Computed values

| Crystal | System | Theory | Remark | Thermochemical threshold energy at 0 K [eV] |
|---|---|---|---|---|
| gas-phase dissociative ionization e⁻ + BH2(OSiMe3) → BH2 + OSiMe3⁺ (rearranged) + 2 e⁻ | - | B2GP-PLYP-D3(BJ)//ωB97X-D3(BJ) | not checked against measurements | 12.43 |
| gas-phase dissociative ionization e⁻ + nacnac → CH3NC(CH3)CHC(CH3)N + CH3⁺ + 2 e⁻ | parent molecule: the neutral radical of the N,N'-dimethyl-2,4-pentanediiminato ligand | r2SCAN-D4//ωB97X-D3(BJ) | not checked against measurements | 12.88 |
| the gas-phase dissociative electron attachment e⁻ + Sn(allyl)Me3 → SnMe3⁻ + allyl | - | B2GP-PLYP-D3(BJ)//ωB97X-D3(BJ) | not checked against measurements | 0.80 |
| electron-impact ion-pair formation from gas-phase ZrHCl3 giving ZrHCl2⁺ and Cl⁻ | - | B2GP-PLYP-D3(BJ)//ωB97X-D3(BJ) | not checked against measurements | 9.25 |
| the gas-phase dissociative ionization e⁻ + Ni(NH3) → Ni⁺ + NH3 + 2 e⁻ | - | r2SCAN-D4//ωB97X-D3(BJ) | not checked against measurements; a ground state's spin is unsure | 8.97 |
| gas-phase electron-impact dissociative ionization SiCl2Br2 + e⁻ → Br⁺ + SiCl2Br + 2e⁻ | - | PBE0-D3(BJ)//ωB97X-D3(BJ) | not checked against measurements | 15.53 |
| the gas-phase ion-pair formation e⁻ + GeMe3(OtBu) → GeMe3⁺ + OtBu⁻ + e⁻ | - | r2SCAN-D4//ωB97X-D3(BJ) | not checked against measurements | 8.42 |
| the gas-phase dissociative ionization e⁻ + YH(vinyl)2 → YH(vinyl) + C2H3⁺ + 2 e⁻ | - | ωB97M-V//ωB97X-D3(BJ) | not checked against measurements | 12.08 |
| gas-phase dissociative electron attachment e⁻ + ZrCl3(NEt2) → ZrCl2(NEt2)⁻ + Cl | - | B2GP-PLYP-D3(BJ)//ωB97X-D3(BJ) | not checked against measurements | 4.32 |
| gas-phase dissociative ionization e⁻ + La(iPrCp)3 → La(iPrCp)2 + iPrCp⁺ (rearranged) + 2 e⁻ | - | ωB97M-V//ωB97X-D3(BJ) | not checked against measurements | 11.54 |
| gas-phase dissociative electron attachment e⁻ + TiCpBr3 → TiCpBr2⁻ + Br | - | r2SCAN-D4//ωB97X-D3(BJ) | not checked against measurements | 1.68 |
| gas-phase dissociative electron attachment e⁻ + SnH2Ph → SnHPh + H⁻ | - | CCSD(T)//ωB97X-D3(BJ) | not checked against measurements | 1.17 |